Q: What does hybrid DFT (HSE06) give for hexagonal CdAg3 (P6_3/mmc, hexagonal) (+0.75% biaxial strain in the (0001) plane)?
A: The density of states N(E) averaged over approximately EF ± 0.2 eV is 0.202 states/eV per atom.

Task: estimate the DFT (r2SCAN) result for monoclinic LaWO4 (C2/c, monoclinic).
Answer: density of states N(E) averaged over approximately EF ± 0.4 eV 0.409 states/eV per atom

Task: estimate the DFT (LDA) result for trigonal ZrSiC2 (P3m1, trigonal) (+1.5% biaxial strain in the (0001) plane).
Answer: computed Eg 0.4 eV

Task: estimate the HSE06+D3 result for tetragonal CClSb (I4mm, tetragonal) (at 1.5 GPa).
Answer: computed Eg 2.5 eV

Q: What does hybrid DFT (HSE06) give for NaAuC2 (P4/mmm) (+2% biaxial strain in the (001) plane, other dimensions held)?
A: The computed Eg^dir is 2.284 eV, the strain-induced change in total energy is 2.187 meV per atom and the mean in-plane stress σ∥ (positive = tensile) is 0.889 GPa.

Task: estimate the PET-OMat-S+D3(BJ) (machine-learned potential) result for Al2TeSe (P3m1).
Answer: bulk modulus 28 GPa

Q: What does r2SCAN+rVV10 give for orthorhombic Sc2SeO5 (Aem2, orthorhombic)?
A: The average volume per atom is 12 Å³/atom.

Task: estimate the hybrid DFT (HSE06) result for trigonal Ca2OF2 (P-3m1, trigonal).
Answer: single-crystal elastic constant C33 97.01 GPa, single-crystal elastic constant C44 59.31 GPa, ν_VRH 0.293, isotropic aggregate VP 6.610 km s⁻¹, transverse acoustic velocity vT in polycrystalline form 3.578 km s⁻¹ and Debye temperature derived from elastic moduli 496.0 K

Q: What does DFT-PBEsol give for hexagonal CaNi5 (P6/mmm, hexagonal)?
A: The net magnetic moment μ is 0.3 μB/atom.

Q: What does TPSS give for CsCd4Bi3 (P4/mmm)?
A: The average volume per atom is 34 Å³/atom.

Task: estimate the HSE06+D3 result for C15H10O2 (P-1) (at 4.5 GPa).
Answer: computed Eg^dir 2.202 eV

Q: What does DFT-PBEsol give for GeSi3C3Sn (P3m1)?
A: The density of states N(E) averaged over approximately EF ± 0.4 eV is 0.164 states/eV per atom.

Q: What does DFT (r2SCAN) give for BaCaGeS4 (P21/m) (-3% uniaxial strain along [100])?
A: The length of lattice vector a is 6.454 Å, the unit-cell edge length b is 6.797 Å, the c is 8.491 Å, the ρ_calc is 3.547 g/cm^3, the average nearest-neighbor distance is 2.411 Å and the minimum first-shell distance around Ca is 2.817 Å.

Q: What does PET-OMAD-S (machine-learned potential) give for cubic perovskite BaNbO3 (+1% biaxial strain in the (110) plane)?
A: The strain-induced change in total energy is 2.630 meV per atom and the mean in-plane stress σ∥ (positive = tensile) is 3.055 GPa.

Q: What does DFT (LDA) give for Hf3SSe3Te2 (Cm) (-0.8% biaxial strain in the (100) plane)?
A: The density of states N(E) averaged over approximately EF ± 0.2 eV is 0.116 states/eV per atom.

Task: estimate the PET-OMat-S (machine-learned potential) result for CaCd2AsSb (P3m1).
Answer: G_VRH 22.09 GPa, VRH Young's modulus 56.64 GPa, single-crystal elastic constant C11 83.46 GPa, single-crystal elastic constant C12 33.87 GPa, single-crystal elastic constant C13 23.67 GPa and single-crystal elastic constant C33 65.43 GPa

Q: What does MACE-MPA-0 (machine-learned potential) give for tetragonal CoPt12Li3 (P4/mmm, tetragonal) (remark: without LO-TO splitting)?
A: The ω_max(Γ) is 353 cm⁻¹.

Task: estimate the rev-vdW-DF2 result for sudovikovite (PtSe2) (+2.25% shear strain between [1-100] and [11-20]).
Answer: density of states N(E) averaged over approximately EF ± 0.2 eV 0.282 states/eV per atom, average electron speed at the Fermi level 4.321 10⁵ m/s, strain-induced change in total energy 1.900 meV per atom and shear stress τ 1.321 GPa

Task: estimate the mBEEF result for Mg4Rh2PtAu (R-3m).
Answer: density of states N(E) averaged over approximately EF ± 0.2 eV 0.148 states/eV per atom

Q: What does PET-OMat-S (machine-learned potential) give for tetragonal Ni2CuSn (P4/mmm, tetragonal)?
A: The single-crystal elastic constant C44 is 75.10 GPa, the ν_VRH is 0.328, the isotropic aggregate VP is 4.885 km s⁻¹, the transverse acoustic velocity vT in polycrystalline form is 2.469 km s⁻¹ and the Debye temperature derived from elastic moduli is 347.6 K.

Q: What does BEEF-vdW give for tetragonal Ba2ZnAg3Sn4 (P-4m2, tetragonal)?
A: The heat of formation is -0.4 eV atom⁻¹.

Q: What does LAK give for tetragonal Ru2NiAl3 (P4/mmm, tetragonal) (-0.8% uniaxial strain along [001])?
A: The density of states N(E) averaged over approximately EF ± 0.2 eV is 0.523 states/eV per atom.

Q: What does TPSS give for zinc-blende BeS (+2% biaxial strain in the (001) plane, other dimensions held)?
A: The harmonic average of the effective mass of holes over crystal directions is 0.532 m_e.

Task: estimate the hybrid DFT (HSE06) result for tetragonal CoTe (P4/nmm, tetragonal).
Answer: computed Eg 0.0 eV